First-principles data

DFT-r2SCAN run on S at the fcc Ag Σ5 (310)[001] symmetric tilt GB, most stable site, one solute atom per 1.07 nm² finished: nearest Ag neighbour distance from the S solute = 2.54 Å, net Bader charge of the S solute = -0.71 e, S solute Voronoi volume = 18.4 Å3